- hydroxylated anatase TiO2(001), with 4.7 terminal OH per nm², surface O atom (bonded to 2 Ti, and to Hf of the adsorbate; 1.3 Å below the adsorbate-free surface's top heavy atom; one of 2 alike) beside intact adsorbed HfBr4, coverage 0.78 per nm²: r²SCAN+rVV10 (remark: the real surface's full reconstruction is left out) smallest bonded O–Ti distance 1.85 Å, length of the longest oxygen–titanium bond 2.04 Å, bond length between surface O and adsorbate Hf 2.08 Å